First-principles data

According to DFT-HSE06, ScRhTe [F-43m] has a high-frequency dielectric constant ε_∞ of 13.6, a refraction index of 3.68, a birefringence of 0.000, a sub-gap reflectivity R of 0.328 and an electronic polarizability α_e of 11.9 Å³ per formula unit.

At the DFT-HSE06 level, AgFeF4 [Cmcm] shows a high-frequency dielectric constant ε_∞ of 2.65, a refraction index of 1.63, a birefringence of 0.023, a sub-gap reflectivity R of 0.057 and an electronic polarizability α_e of 7.00 Å³ per formula unit.